Calculated properties

Within r2SCAN, the (1 0 0) surface of In3P2As (#44) (8.4 Å thick) is found to have a conduction band minimum below the vacuum level of 3.89 eV. Within HSE06, the (100) surface of ZrO2 (P42/nmc) (5.4 Å film) is found to have a conduction band minimum below the vacuum level of 1.82 eV. In the lab, ZrO2 (phase not stated) shows an electron affinity of 2.07 eV. Within r2SCAN+D3(BJ), the (0001) surface of corundum-type gallium sesquioxide (6.7 Å thick) is found to have a conduction band minimum below the vacuum level of 3.55 eV. In the lab, Ga2O3 (C2/m) shows an electron affinity of 4 eV (approximate). The (1 1 0) surface of AlTaO4 (aluminum orthotantalate) (#109) (4.6 Å thick) was studied in HSE06@PBE, where its conduction band minimum below the vacuum level equals 3.62 eV. The (11-20) surface of B2NP (#160) (7.2 Å thick) was studied in PBE, where its conduction band minimum below the vacuum level equals 4.65 eV. Within r2SCAN, the (0 1 0) surface of m-lithium zirconium oxide (9.1 Å thick) is found to have a conduction band minimum below the vacuum level of 2.15 eV. The (0 1 0) surface of Ag2GeS3 (#36) (6.9 Å thick) was studied in PBEsol, where its conduction band minimum below the vacuum level equals 4.43 eV. Within PBEsol, the (0 0 1) surface of TiGe2O6 (#5) (11.6 Å thick) is found to have a conduction band minimum below the vacuum level of 4.92 eV.